DFT results

According to r²SCAN, a Ga atom (bonded to 4 O; 2.82 Å from the defect) at interstitial H (charge -1; as H on metal; nearest metals Zn at 1.7 Å, In at 1.8 Å, Ga at 2.8 Å, In at 3.2 Å and Zn at 3.2 Å) in amorphous InGaZnO_x (In/Ga/Zn molar ratio 1/3/2) (remark: such values missed their lab check; a learned potential made the glass; the structure isn't a minimum in HSE06; usually not the lowest form at this charge; the sign means little, as η is near 1) has a NQCC C_Q for Ga-71 of -10.2 MHz and a quadrupolar asymmetry of 0.91.